[r2SCAN+rVV10] lone In adatom on a suspended h-BN sheet, one layer thick, with a tetravacancy of one N and its three neighbours, its 6 edge atoms each saturated with one H, at the first-order saddle point of the penetration path: atom-to-midplane distance of the sheet = 0.03 Å, q_Bader(In) = 0.10 e, Hirshfeld magnetic moment of In = 0.62 Bohr magnetons, M_tot = 1 Bohr magnetons, shortest In–H distance d_min = 2.25 Å, shortest In–N distance d_min = 2.54 Å
[r2SCAN+rVV10] one Al atom on free-standing monolayer h-BN with a six-atom hole (one ring) whose 6 rim atoms each carry one H, at the transition state for passing through: atom-to-midplane distance of the sheet = 0.71 Å, q_Bader(Al) = 0.77 e, Hirshfeld magnetic moment of Al = 0.34 Bohr magnetons, M_tot = 1 Bohr magnetons, shortest Al–H distance d_min = 1.89 Å, shortest Al–B distance d_min = 2.24 Å
[r2SCAN+rVV10] single Ru atom on free-standing ML 1T-SnS2 with a top-bottom S vacancy pair at the shortest possible separation, at the first-order saddle point of the penetration path: atom-to-midplane distance of the sheet = 0.35 Å, q_Bader(Ru) = 0.07 e, Hirshfeld magnetic moment of Ru = 0.19 Bohr magnetons, M_tot = 0 Bohr magnetons, shortest Ru–S distance d_min = 2.23 Å, shortest Ru–Sn distance d_min = 2.45 Å
[r2SCAN+rVV10] one Ga atom on free-standing pristine monolayer 1T-PtSe2, where it lands (remark: this method missed its lab check): atom-to-midplane distance of the sheet = 3.04 Å
[r2SCAN+rVV10] single Cr atom on freestanding pristine monolayer 1H-MoTe2, in its adsorbed configuration (remark: this method missed its lab check): atom-to-midplane distance of the sheet = 3.53 Å
[r2SCAN+rVV10] Ta single atom on pristine 1T-phase TiS2 monolayer, free-standing, at its energetically most favourable site (remark: a lower state that displaces an atom of the sheet isn't counted): atom-to-midplane distance of the sheet = 1.22 Å, q_Bader(Ta) = 1.71 e, Hirshfeld magnetic moment of Ta = 0.09 Bohr magnetons, M_tot = 3 Bohr magnetons, shortest Ta–S distance d_min = 2.29 Å, shortest Ta–Ti distance d_min = 2.68 Å
[r2SCAN+rVV10] Zr adatom on pristine freestanding monolayer h-BN, in its adsorbed configuration (remark: this method missed its lab check): atom-to-midplane distance of the sheet = 2.16 Å
[rev-vdW-DF2] single Sr atom on free-standing ML 1H-TaS2 with one empty S column, at the first-order saddle point of the penetration path: atom-to-midplane distance of the sheet = 0.04 Å, q_Bader(Sr) = 1.30 e, Hirshfeld magnetic moment of Sr = 0.00 Bohr magnetons, M_tot = 0 Bohr magnetons, shortest Sr–S distance d_min = 2.78 Å, shortest Sr–Ta distance d_min = 3.13 Å
[r2SCAN+rVV10] single Ta atom on free-standing ML 1T-ZrS2 with a top-bottom S vacancy pair at the shortest possible separation, at the first-order saddle point of the penetration path: atom-to-midplane distance of the sheet = 1.44 Å, q_Bader(Ta) = 1.00 e, Hirshfeld magnetic moment of Ta = 0.70 Bohr magnetons, M_tot = 1 Bohr magnetons, shortest Ta–S distance d_min = 2.30 Å, shortest Ta–Zr distance d_min = 2.85 Å
[r2SCAN+rVV10] one Cs atom on free-standing monolayer h-BN with a single B vacancy, at the transition state for passing through: atom-to-midplane distance of the sheet = 0.21 Å, q_Bader(Cs) = 0.89 e, Hirshfeld magnetic moment of Cs = 0.20 Bohr magnetons, M_tot = 2 Bohr magnetons, shortest Cs–N distance d_min = 2.46 Å, shortest Cs–B distance d_min = 2.74 Å
[r2SCAN+rVV10] one V atom on free-standing pristine graphene, where it lands (remark: this method missed its lab check): atom-to-midplane distance of the sheet = 1.93 Å
[r2SCAN+rVV10] one Sn atom on free-standing monolayer h-BN with a four-atom hole (one N and its three neighbours) whose 6 rim atoms are replaced by O, at the transition state for passing through: atom-to-midplane distance of the sheet = 0.77 Å, q_Bader(Sn) = 0.15 e, Hirshfeld magnetic moment of Sn = 0.09 Bohr magnetons, M_tot = 0 Bohr magnetons, shortest Sn–O distance d_min = 2.66 Å, shortest Sn–B distance d_min = 2.95 Å